Computed values

Formula, Symmetry, Theory, Result
Ti3Pd2Si3, Cmcm, HSE06, calculated Eg 0.00 eV
GaAmTeO6, P-31c, r2SCAN, CBM effective mass 14.00 m0
Rb3TbDy2O6, C2/m, r2SCAN, nearest-neighbour bond length d(Dy–O) 2.31 angstrom; nearest-neighbour bond length d(Tb–O) 2.32 angstrom; nearest-neighbour bond length d(Rb–O) 2.91 angstrom
hexagonal Mg15Zr, P-6m2, r2SCAN, B0 43 GPa
hexagonal YGaO3, P63cm, r2SCAN, m*_DOS (electrons) 0.41 m0; conduction band effective density of states Nc at 300 K 6.6e+18 cm^-3; energy distance from the lowest conduction band to the next 0.94 eV; hole eff. mass 3.8 m0; density of states effective mass of holes 13 m0; 300 K effective density of valence-band states NV 1.2e+21 cm^-3
hexagonal Pt2InSn, P-6m2, r2SCAN, Bader volume averaged over Pt sites 22.7 Å^3; Bader volume averaged over In sites 17.3 Å^3; Bader volume averaged over Sn sites 18.5 Å^3
monoclinic Fr5IrO6, C2/m, r2SCAN, ΔHf -1.20 eV/atom
monoclinic Mg6AgIn3, P21/m, r2SCAN, ⟨q_Bader⟩(Mg) 1.33 e; ⟨q_Bader⟩(Ag) -3.09 e; ⟨q_Bader⟩(In) -1.63 e
orthorhombic La6Ir3O, Cmc21, r2SCAN, Drude plasma energy ħΩ_p 1.57 eV; r.m.s. Fermi speed 2.01 ×10⁵ m/s; figure of merit ρ0λ 43.9 ×10⁻¹⁶ Ω m²; minimum plasma frequency 1.50 eV; largest principal value of ωp 1.66 eV; product of resistivity and electron mean free path along the most favourable axis 39.7 ×10⁻¹⁶ Ω m²
monoclinic LiCa2SiN3, P21/c, r2SCAN, B0 79 GPa
Ba2Ir3CuSn4, P-4m2, r2SCAN, interband ε2 at 3 eV 7.7; interband ε2 at 5 eV 7.7
orthorhombic Pd4AuTe, Cmmm, r2SCAN, interband ε2 at 0.5 eV 46; interband ε2 at 0.75 eV 45; interband ε2 at 1 eV 43; interband ε2 at 1.25 eV 35; interband ε2 at 1.5 eV 30; interband ε2 at 2 eV 20
hexagonal YPdSb, P63mc, r2SCAN, absorption cross section per unit volume of a small sphere in water from 400 to 700 nm 9.5 μm²/μm³; absorption cross section per unit volume of a small sphere in water from 700 to 1350 nm 2.9 μm²/μm³
monoclinic La3IrAu2, C2/m, r2SCAN, reflectivity for light of wavelength 450 nm 30 %; reflectivity for light of wavelength 550 nm 74 %; reflectivity for light of wavelength 633 nm 76 %; reflectivity for light of wavelength 650 nm 75 %
BiMnRhO6, P42nm, r2SCAN+U, Bi-6s N(EF) per eV per Bi atom 0.028; Bi-6p N(EF) per eV per Bi atom 0.036; Mn-3d N(EF) per eV per Mn atom 0.33; Rh-4d N(EF) per eV per Rh atom 2.02; O-2p N(EF) per eV per O atom 0.28
monoclinic Tl3Sr2PaSe6, C2/m, r2SCAN+rVV10, EFG Vzz (Sr) 2.07 ×10²¹ V/m²; EFG asymmetry (Sr) 0.44; absolute value of eQV_zz/h at the strontium nucleus 15.2 MHz; highest Sr NQR frequency 2.50 MHz; EFG Vzz (Pa) 4.76 ×10²¹ V/m²; EFG asymmetry (Pa) 0.26
monoclinic PoBr, C2/m, HSE06, calculated Eg 1.00 eV
tetragonal Ca2Ag4Ga3Al, P-4m2, r2SCAN, Ca-3d N(EF) per eV per Ca atom 0.47; Ag-4d N(EF) per eV per Ag atom 0.079; Ga-4s N(EF) per eV per Ga atom 0.050; Ga-4p N(EF) per eV per Ga atom 0.73; Al-3p N(EF) per eV per Al atom 0.47
Ca3Rh, P63/m, r2SCAN, Rh 4d electron count per atom (filled states) 9.1; occupied Rh 4d band centre relative to EF -1.81 eV
hexagonal KEuP3O9, P-6c2, r2SCAN, depth of the opposite-spin VBM below the overall VBM 5.30 eV; CBM offset between the two spin channels 0.11 eV
rhombohedral Mg12Zn6Ga, R-3, r2SCAN, average volume per atom 18.8 A^3/atom
Gd2MgGe2, P4/mbm, r2SCAN, rigidity modulus 57.8 GPa; elastic modulus 138 GPa; Poisson's coefficient ν 0.19; density ρ 7.01 g/cc; inverse volume compressibility 74.6 GPa; universal anisotropy index A^U 0.46
monoclinic La2AuTe4, P21/m, r2SCAN+rVV10, average volume per atom 31.0 A^3/atom
CuZn4Ga, I4/mcm, r2SCAN, colour parameter L* 90; CIE 1976 a* coordinate 1; CIELAB b* 0.00; CIELAB chroma C* 1
tetragonal LaRhAsF, P4/nmm, r2SCAN, interband ε2 at 3 eV 7.3; interband ε2 at 5 eV 4.7
orthorhombic RbCe2Br7, Cmmm, HSE06, calculated Eg 4.23 eV
Ba2Zn3In5, P-4m2, r2SCAN, reflection dip wavelength λ_dip 480 nm; minimum reflectance of the dip 58 %
monoclinic La4IrPd, P21/m, r2SCAN, absorption cross section per unit volume of a small sphere in water from 400 to 700 nm 22 μm²/μm³; absorption cross section per unit volume of a small sphere in water from 700 to 1350 nm 5.1 μm²/μm³
trigonal Ra3CdNb2O9, P-3m1, HSE06, calculated Eg 4.48 eV
orthorhombic Rb3VS4, Pnma, r2SCAN+rVV10, Rb 4p electron count per atom (filled states) 6.0; occupied Rb 4p band center relative to the valence band maximum -10.00 eV; V 3d electron count per atom (filled states) 3.7; occupied V 3d band center relative to the valence band maximum -2.06 eV; S 3p electron count per atom (filled states) 4.9; occupied S 3p band center relative to the valence band maximum -1.46 eV
orthorhombic Ca3IrGa2, Pnma, r2SCAN, ρ × λ (worst axis) 70.9 ×10⁻¹⁶ Ω m²
orthorhombic Ni2RhP, Cmcm, r2SCAN, EFG Vzz (P) -0.40 ×10²¹ V/m²; EFG asymmetry (P) 0.19